Computed values

crystal  space group  functional  enthalpy of formation [eV/atom]
Pd6ZnBBi  P-6  SevenNet-l3i5 (machine-learned potential)  -0.28
HfTiN  Pmn21  PET-OMAD-S (machine-learned potential)  -1.41